DFT results

According to r2SCAN+D3(BJ), Ga$_5$SbSe$_2$Te$_7$ (P3m1) has a crystallographic density D$_x$ of 6.312 g/cm3, an average distance from each atom to its closest neighbor of 2.754 angstrom, an a-axis length of 3.970 angstrom, a lattice parameter c of 29.33 angstrom and a ⟨d$_{NN}$⟩ (Ga site, 6-fold coordination) of 2.797 angstrom. At the PBE level, MnMgOS (Cm) shows a crystallographic density D$_x$ of 3.326 g/cm3, an average distance from each atom to its closest neighbor of 2.105 angstrom, an a-axis length of 6.197 angstrom, a unit cell dimension b of 3.552 angstrom, a lattice parameter c of 5.776 angstrom and a conventional-cell β of 91.22 °.